DFT results

formula  space group  system  theory  remark  result
La₄YGa₅ (110) surface  P4/mmm, no. 123  5.2 Å film  r2SCAN+SOC  doubtful  N(E) within ~0.2 eV of E_F 0.662 states/eV per atom
WNi₂  -  film, in (110) orientation,, about 11 Å thick ({111} on the underlying cubic axes), with Pd for the outermost Ni  HSE06  -  N(E) within ~0.2 eV of E_F 0.446 states/eV per atom
Ag₄Al₇ (001) surface  C2/m, no. 12  13.1 Å film  PBEsol  -  N(E) within ~0.2 eV of E_F 0.359 states/eV per atom
Ti₃Al₇ (110) surface  C2/m, no. 12  11.2 Å film  SCAN+rVV10  -  N(E) within ~0.2 eV of E_F 0.462 states/eV per atom
W₂STe₃  Pm, no. 6  nanosheet, 2 layers  rev-vdW-DF2  -  N(E) within ~0.2 eV of E_F 0.207 states/eV per atom
Ba₂SnBi₂ (001) surface  Immm, no. 71  10.2 Å film  HISS  -  N(E) within ~0.2 eV of E_F 0.405 states/eV per atom
Ni₂Si (100) surface  P4/nmm, no. 129  5.1 Å film  PBEsol  -  N(E) within ~0.2 eV of E_F 0.487 states/eV per atom
Rh  R3̄m, no. 166  -  r2SCAN  -  N(E) within ~0.2 eV of E_F 1.481 states/eV per atom; average Fermi velocity 4.116 10⁵ m/s
CdSn₃Te₄ (110) surface  P4/mmm, no. 123  9.3 Å film  r2SCAN  -  N(E) within ~0.2 eV of E_F 0.043 states/eV per atom
PdPtGe  P3m1, no. 156  -  v2-sregTM  -  N(E) within ~0.2 eV of E_F 0.291 states/eV per atom
Zr4TiZn  P4/mmm  (101) surface, 12.0 Å film  WC  -  N(E) within ~0.2 eV of E_F 1.405 states/eV per atom
Rh3Pt7  -  (100) film, about 14 Å thick ({110} on the underlying cubic axes), with Pd for the outermost Pt  PBEsol  -  N(E) within ~0.2 eV of E_F 1.899 states/eV per atom
Nb₄WMo₅ (110) surface  P4/mmm, no. 123  9.0 Å film  PBEsol  doubtful  N(E) within ~0.2 eV of E_F 0.785 states/eV per atom
VCu₂  -  film, in (101) orientation,, about 10 Å thick ({331} on the underlying cubic axes)  PBEsol  -  N(E) within ~0.2 eV of E_F 0.956 states/eV per atom
ScCo₄Sb₂ (100) surface  P4₂/mnm, no. 136  10.9 Å film  LDA  -  N(E) within ~0.2 eV of E_F 1.479 states/eV per atom; spin polarization near the Fermi level -50.09 %; highest spin moment of any atom 1.691 μB
CoPt₅ (101̄0) surface  P6̄2m, no. 189  16.4 Å film  HSE06  -  N(E) within ~0.2 eV of E_F 0.481 states/eV per atom; spin polarization near the Fermi level -50.02 %; highest spin moment of any atom 2.572 μB
IrAu₂Zn₅ (100) surface  I4/mmm, no. 139  6.0 Å film  PBEsol  -  N(E) within ~0.2 eV of E_F 0.302 states/eV per atom
MgSc4PdCu2  R-3m  (11-20) surface, 11.7 Å film  optPBE-vdW  -  N(E) within ~0.2 eV of E_F 0.964 states/eV per atom
Pd₅Cu₂Sb (100) surface  I4/mmm, no. 139  4.0 Å film  HSE06  doubtful  N(E) within ~0.2 eV of E_F 0.497 states/eV per atom
YPt₂Pd₃ (0001) surface  R3̄m, no. 166  14.0 Å film  HSE06  -  N(E) within ~0.2 eV of E_F 0.398 states/eV per atom
Rh2Pt7  P-31m  -  optB88-vdW  -  N(E) within ~0.2 eV of E_F 1.891 states/eV per atom
Ta₂WGe₆ (001) surface  C222, no. 21  13.4 Å film  r2SCAN  -  N(E) within ~0.2 eV of E_F 0.520 states/eV per atom
Pt₈Ge  I4/mmm, no. 139  -  r2SCAN  -  N(E) within ~0.2 eV of E_F 0.967 states/eV per atom
BaHg₂ (110) surface  Imma, no. 74  6.5 Å film  r2SCAN  -  N(E) within ~0.2 eV of E_F 0.868 states/eV per atom
SrPd₂In (101̄0) surface  P6₃/mmc, no. 194  11.9 Å film  LDA (VWN)  -  N(E) within ~0.2 eV of E_F 0.468 states/eV per atom
BaRhZn₂  R3m, no. 160  -  PBEsol  -  N(E) within ~0.2 eV of E_F 0.509 states/eV per atom; average Fermi velocity 4.145 10⁵ m/s; polycrystalline shear modulus in the Voigt-Reuss-Hill approximation 19.56 GPa; Young's modulus (Voigt–Reuss–Hill average) 52.63 GPa; C11 111.9 GPa; C12 62.33 GPa
Ni₂Cu₄Al (112̄0) surface  R3m, no. 160  5.1 Å film  r2SCAN  -  N(E) within ~0.2 eV of E_F 0.588 states/eV per atom; spin polarization near the Fermi level -26.14 %; highest spin moment of any atom 0.819 μB
L12 UPb₃ (111) surface  -  10.9 Å film  r2SCAN  not the ground state; doubtful: the cells may be in different spin or electronic states, so their differences needn't come from the stated change  N(E) within ~0.2 eV of E_F 0.668 states/eV per atom; spin polarization near the Fermi level 17.41 %
TiCoAgAl (110) surface  P4mm, no. 99  12.1 Å film  r2SCAN  -  N(E) within ~0.2 eV of E_F 0.695 states/eV per atom
CsBiN (010) surface  C2/m, no. 12  8.1 Å film  PBEsol  -  N(E) within ~0.2 eV of E_F 0.724 states/eV per atom
HfPtGe (101̄0) surface  P6̄2m, no. 189  11.6 Å film  PBEsol  -  N(E) within ~0.2 eV of E_F 0.711 states/eV per atom
Ba6Pt2Au  P-31m  -  WC  -  N(E) within ~0.2 eV of E_F 0.562 states/eV per atom